Compound & Case & Theory & Remark & Result \\
\hline
alpha-cristobalite SiO2 (101) surface carrying 4.9 × 10¹⁴ single silanols/cm² & band of the Mo-N stretch of NH2 bonded to Mo (mixed with the motion of the slab's own bonds; one mode per cell) at the reacting site after the step O-MoOCl3* + NH3 → O-MoOCl2(NH2)* + HCl (earlier: MoOCl4 binds at O-H and loses Cl as HCl), 1.6 nm² cell & r2SCAN+rVV10 & the product may have lower forms & mean length of the bonds involved in the stretch 1.900 Å; bond-projected interatomic force constant in Cartesian coordinates 20.6 eV/Å² \\
bare buckled-dimer Si(100)-p(2×2) surface & band of the Si-Cl stretch of Cl bonded to Si (one mode per cell) at the reacting site before the step HfCl3* → HfCl2* + Cl* (earlier: HfCl4 dissociates at its bond to Cl), 1.2 nm² cell & PBEsol & - & mean length of the bonds involved in the stretch 2.078 Å \\
β-Si3N4(0001) functionalized with NH2 at 6.0/nm² and NH at 6.0/nm² & band of the N-H stretch of hydrogen-bonded NH2 bonded to Hf and Si (one mode per cell) at the reacting site before the step N-HfCl(NH2)2* + NH3 → N-Hf(NH2)3* + HCl (earlier: HfCl4 binds at N-H and loses Cl as HCl, then NH3 replaces the grafted group's Cl with NH2, releasing HCl (twice)), 1.5 nm² cell & rev-vdW-DF2 & - & mean length of the bonds involved in the stretch 1.048 Å \\
amorphous InGaZnO4 with a surface OH density of 6.9 nm⁻² & band of the antisymmetric Si-Cl stretch of Cl bonded to Si (3 modes per cell) at the reacting site after the step O-H* + Si2Cl6 → O-Si(SiCl3)Cl2* + HCl (SiCl3 = trichlorosilyl), 1.2 nm² cell & rev-vdW-DF2 & one small patch, and a learned potential made the glass; the product may have lower forms & mean length of the bonds involved in the stretch 2.064 Å \\
pristine Ru(0001) & band of the symmetric N-C stretch of CH3 bonded to N (one mode per cell) at the reacting site after the step SiMe3* → SiMe2* + Me* (earlier: SiMe3(NMe2) dissociates at its bond to NMe2), 1.0 nm² cell & rev-vdW-DF2 & the product may have lower forms & mean length of the bonds involved in the stretch 1.467 Å \\